We ran r2SCAN+rVV10 shifted to the HSE06 gap on CeNiRbS3 (#63) and found that its theoretical offset of the absorption onset above the band gap is 0.09 eV, its direct absorption edge (α = 10 μm⁻¹) is 1.92 eV, its coefficient of direct absorption for 589 nm light is 35 per μm and its ideal solar conversion efficiency of a 0.5 micron thick PV cell without phonon-assisted absorption is 27.2 %.
We ran r²SCAN on Al7Zr6 (#166) and found that its resistivity–mean free path product along the worst axis is 30.3 ×10⁻¹⁶ Ω m².
When Cd2ZnTe3 (Cc) is calculated with HSE, the theoretical band gap Eg is 1.8 eV.
We ran r²SCAN on PdRh3Sc4 (#123) and found that its width of the energy range where the principal components of Re ε differ in sign is 0.00 eV and its mean imaginary dielectric constant ε₂ due to interband transitions at wavelengths of 800 to 2500 nm is 32.